crystal; space group; system; functional; calculated bandgap energy [eV]
Sc3CoGa3Ge2; P-62m; +1.5% uniaxial strain along [1-100], other dimensions held; r²SCAN+rVV10; 0.00
MnCr2SiSe6; R3; (0001) biaxial strain, ε = +2%; r²SCAN; 0.17